{"compound": "K3B2TaNb2O12", "space_group": "No. 38", "method": "r2SCAN", "electron band mass [m0]": 0.64}
{"compound": "(010)-oriented Ga2GeSiO7 surface", "space_group": "No. 8", "system": "12.2 Å slab", "method": "r2SCAN+D3(BJ)", "IP [eV]": 7.6}
{"compound": "ordered Cs1.5K4.5ZnSe4", "space_group": "No. 8", "method": "PBE", "ΔHf [eV atom⁻¹]": -1.1}
{"compound": "(11-20)-oriented Ni2AuAlSb2 surface", "space_group": "No. 160", "system": "8.3 Å slab", "method": "LDA", "remark": "doubtful: it includes the strain energy of another functional's geometry", "γ_surf [J/m^2]": 1.3}
{"compound": "CdPbSn2Cl8", "system": "2D sheet", "method": "PBE", "IP [eV]": 6.9}
{"compound": "(010)-oriented CoP2 surface", "space_group": "No. 14", "system": "5.5 Å slab", "method": "PW91", "E_vac − E_CBM [eV]": 4.8}
{"compound": "(11-20)-oriented In2AlNP2 surface", "space_group": "No. 156", "system": "5.8 Å slab", "method": "HSE06", "E_vac − E_CBM [eV]": 4.2}
{"compound": "Re2C", "space_group": "No. 194", "system": "neutral C-site vacancy, carbon-rich, 24 atoms/cell", "method": "MACE-MPA-0 (machine-learned potential)", "formation enthalpy [eV]": 0.7}
{"compound": "(010)-oriented TaNb2WO8 surface", "space_group": "No. 35", "system": "10.5 Å slab", "method": "PBE", "calculated band gap Eg [eV]": 0.0}
{"compound": "Ir5CoAl6", "space_group": "No. 65", "system": "neutral Ir-site vacancy (site 2 of 3), supercell size: 36 atoms", "method": "PBE", "electronic DOS in a window of about ±0.4 eV centered on the Fermi energy [states/eV per atom]": 0.286, "spin polarisation in the vicinity of the Fermi level [%]": 8.02, "total spin moment per cell [μ_B]": 0.767, "highest spin magnetic moment among all atomic sites [μ_B]": 0.375}
{"compound": "ordered Hf0.5Ti0.5O2", "system": "thin film exposing the (100) face, thickness t ≈ 12 Å (ordered-cell indices), Se substitution at the outermost O sites", "method": "PBE", "E_vac − E_CBM [eV]": 4.7}
{"compound": "Hf2TiSnO8", "space_group": "P2", "method": "r2SCAN", "remark": "doubtful", "hole conductivity effective mass (directional harmonic mean) [m0]": 4.088}